Calculated properties

transition-state theory on r²SCAN+rVV10 predicts that a single Ru adatom on Cu(100) with a quarter monolayer of S (remark: not checked against measurements; functionals disagree on its spin; the added element's arrangement is assumed) has a rate constant k_hop(25 °C) per path, easiest direction of 2.1e-07 s⁻¹, a rate constant k_hop(100 °C) per path, easiest direction of 0.0017 s⁻¹, a rate constant k_hop(250 °C) per path, easiest direction of 47 s⁻¹ and a rate constant k_hop(400 °C) per path, easiest direction of 14000 s⁻¹.